DFT results

Compound, Symmetry, Case, Functional, Remark, Calculated direct band gap [eV]
MgPb4S2Se3, R3m, "(11-20) slab, thickness t = 4.2 Å", HISS+SOC, "doubtful: the cells may differ in a second way, such as a distortion that only some of them made, so their differences needn't come from the stated change", 2.538
KAg2SbSe4, I-42m, "(100) surface, 10.5 Å film", HSE06, "doubtful: the cells may differ in a second way, such as a distortion that only some of them made, so their differences needn't come from the stated change", 1.673
KGaPo2, I4/mcm, "(101) slab, thickness t = 11.0 Å", HSE06, -, 1.816
MgPb4Se5, C2/m, "(100) slab, thickness t = 6.1 Å", HISS+SOC, -, 1.333
MgAs2O6, P-31m, -, HSEsol, -, 5.414
CsAuH3, I4/mmm, "(100) slab, thickness t = 9.3 Å", r2SCAN, -, 3.468
Ga2Ti2O7, P21/c, "(010) surface, 14.7 Å film", HSEsol, -, 4.835
CoAsS, Pca21, "(010) slab, thickness t = 11.0 Å", HSEsol, -, 1.038
Na2Tl3Br5, C2/m, "(100) slab, thickness t = 12.7 Å", HSE06, -, 3.838
BaBi2O4, C2/m, "nanosheet, 1L", rVV10, -, 3.013
Tl3In2I5, C2/m, "(110) slab, thickness t = 9.2 Å", r2SCAN, -, 2.429
Cd3SeTe2, Cc, -, HISS, -, 1.748